Simulation summary

ScGa₂AlO₆ (R3) by GGA-PBEsol -> calculated smallest direct gap 4.175 eV
Y₂O₂Se (yttrium oxyselenide) (I4/mmm) by LDA -> calculated smallest direct gap 2.458 eV
Ga₃AlAs₃Sb (Cm) by HSE06@PBE -> calculated smallest direct gap 1.071 eV
K₄PbI₆ (Pbam), lattice fixed to that of Tl₄PbI₆ by GGA-PBE -> calculated smallest direct gap 3.028 eV